Calculated properties

At the r²SCAN level, Ba2Mg6Ga3 (space group P-62m) shows an unscreened intraband plasma energy of 3.20 eV, a smallest principal value of unscreened ħω_p of 2.30 eV, a lowest bulk plasmon energy of 10.50 eV, a −Re(ε)/Im(ε) at a wavelength of 633 nm of 0.25, a solar absorptance of an opaque sample of 40 % and a visible transmittance T_vis at a film thickness of 10 nm of 32 %. According to r2SCAN shifted to the HSE06 gap, Sr2PN3 (space group Cmcm) has a long-wavelength refractive index of 2.12, a high-frequency dielectric constant ε∞ of 4.49, a RI at 589 nm of 2.19, a double refraction at long wavelengths of 0.062, a birefringence at 589 nm of 0.085 and a constringence of 21. At the r2SCAN+rVV10 level, SrYAuTe3 (space group Pnma) shows an EFG tensor eigenvalue Vzz for Sr of 1.21 ×10²¹ V/m², an EFG asymmetry (Sr) of 0.88, an unsigned quadrupole coupling constant (QCC) of Sr of 8.92 MHz, a max. NQR freq. (Sr) of 1.39 MHz, an EFG tensor eigenvalue Vzz for Y of 1.98 ×10²¹ V/m² and an EFG asymmetry (Y) of 0.49. According to r2SCAN+rVV10, HgGaAlSe4 (space group I-4) has a number of electrons in occupied 5d states per Hg atom of 10, an occupied Hg 5d band centre relative to the VBM of -6.23 eV, a number of electrons in occupied 4s states per Ga atom of 1.0, an occupied Ga 4s band centre relative to the VBM of -6.99 eV, a number of electrons in occupied 4p states per Ga atom of 1.7 and a number of electrons in occupied 3p states per Al atom of 1.7.